First-principles data

According to r²SCAN, Ti migration by the vacancy mechanism in zinc-blende ZnS in F-43m (path: the lowest for long-range travel, on Zn's site, paired with a vacancy of Zn, charge 0) (remark: a rival form or path lies close; not checked against measurements) has a volume of migration, defined as +∂E$_m$/∂p of 4.3 Å^3, a biaxial strain sensitivity of the activation energy for migration, (001) plane, tension positive, signed minimum over orientations of -43 meV/%, a dE_m/dε for in-plane biaxial strain, (001) plane (ε > 0 in tension, max. over orientations) of 36 meV/%, a minimum strain derivative of the migration barrier over orientations, uniaxial stress along [110] (tensile strain positive) of -23 meV/% and an upper limit over orientations of the slope of hopping barrier versus tensile strain, uniaxial loading along [110] of 43 meV/%.
At the r²SCAN level, interstitial Ge (Ge$_{\mathrm{i}}$) diffusion in ZB GaAs (path: the lowest for long-range travel, charge 0) (remark: this method missed its lab check) shows a volume of migration, defined as +∂E$_m$/∂p of -3.7 Å^3, a biaxial strain sensitivity of the activation energy for migration, (001) plane, tension positive, signed minimum over orientations of 15 meV/%, a dE_m/dε for in-plane biaxial strain, (001) plane (ε > 0 in tension, max. over orientations) of 28 meV/%, a minimum strain derivative of the migration barrier over orientations, uniaxial stress along [110] (tensile strain positive) of -2 meV/% and an upper limit over orientations of the slope of hopping barrier versus tensile strain, uniaxial loading along [110] of 26 meV/%.